Computed values

r²SCAN predicts that NaCaIrH6 in P4/nmm, #129 has an energy relative to the ordered F-43m structure of 9.024 meV atom⁻¹.